Compound & Symmetry & Functional & Remark & Result \\
\hline
Mg/InGaP$_{2}$(001) stack & - & r2SCAN & - & specific interface energy γ$_{i}$ -0.190 J/m² \\
HfO$_{2}$–La interface & - & r2SCAN & a learned potential made the glass; this method failed a lab check: effective work function on HfO₂ & effective work function 3.22 eV \\
I4$_{1}$/a SrWO$_{4}$(001) covered by I4$_{1}$/a SrMoO$_{4}$(001) & - & r2SCAN+rVV10 with HSE06 band edges & - & barrier height for holes going from SrMoO$_{4}$ to SrWO$_{4}$ 0.0580 eV; barrier height for electrons going from SrWO$_{4}$ to SrMoO$_{4}$ -0.709 eV \\
C2/c Nb2O5(100) on P-3m1 MgI2(0001) & - & r2SCAN+rVV10 with HSE06 band edges & - & barrier height for holes going from Nb$_{2}$O$_{5}$ to MgI$_{2}$ -1.88 eV; barrier height for electrons going from MgI$_{2}$ to Nb$_{2}$O$_{5}$ -1.92 eV \\
Mg$_{2}$AsN$_{3}$ & Cmc2$_{1}$ & r2SCAN & - & heat of formation -0.66 eV/atom \\
Fe$_{10}$AlB$_{3}$ & Fm$\bar{3}$m & r2SCAN & - & in-plane strain for the best match to the MgO(001) substrate without symmetry breaking 21 %; minimum matching area on MgO(001) within 2% lattice mismatch 115 Å²; lattice mismatch strain with MgO(001) for the best simple match that retains symmetry 21 %; epitaxial strain on MgO(001) (best simple match) 21.0 % \\
film of P2$_{1}$/m Ta$_{2}$Se$_{3}$(10$\bar{1}$) on Fm$\bar{3}$m Co(110) & - & r2SCAN+rVV10 & - & work of separation 1.55 J/m²; minimum distance across the interface d$_{min}$ 2.34 Å; work function of Ta$_{2}$Se$_{3}$ minus that of Co -0.00454 eV \\
film of P$\bar{6}$m2 TaN(10$\bar{1}$0) on F$\bar{4}$3m HoNiSb(100) & - & r2SCAN+rVV10 & - & minimum distance across the interface d$_{min}$ 1.98 Å; interface dipole Δ 1.77 eV \\
R3m BaTiO$_{3}$(11$\bar{2}$0) covered by Fm$\bar{3}$m HfN(100) & - & r2SCAN+rVV10 with HSE06 band edges & this method failed a lab check: a barrier's change between two metals on one substrate & n-SBH 0.199 eV; p-SBH 3.47 eV \\
film of P$\bar{3}$m1 Cs$_{2}$PtC$_{2}$(10$\bar{1}$0) on Fd$\bar{3}$m La$_{2}$Zr$_{2}$O$_{7}$(110) & - & r2SCAN+rVV10 & - & work of separation 0.605 J/m²; minimum distance across the interface d$_{min}$ 2.70 Å; interface dipole Δ -1.69 eV \\
C2/c NdNbO$_{4}$(110) covered by Fm$\bar{3}$m BaSe(100) & - & r2SCAN+rVV10 with HSE06 band edges & 4f levels left out & barrier height for holes going from BaSe to NdNbO$_{4}$ 1.90 eV; barrier height for electrons going from NdNbO$_{4}$ to BaSe -0.621 eV \\
Si0.96875Sn0.03125/Si0.78125Ge0.21875 on Si0.5Ge0.5(001) & - & HSE06 + spin-orbit coupling & - & barrier height for electrons going from Si$_{0.96875}$Sn$_{0.03125}$ to Si$_{0.78125}$Ge$_{0.21875}$ 0.110 eV; barrier height for holes going from Si$_{0.96875}$Sn$_{0.03125}$ to Si$_{0.78125}$Ge$_{0.21875}$ -0.0636 eV; theoretical E$_{g}$(Si$_{0.96875}$Sn$_{0.03125}$) 0.824 eV; theoretical E$_{g}$(Si$_{0.78125}$Ge$_{0.21875}$) 0.870 eV \\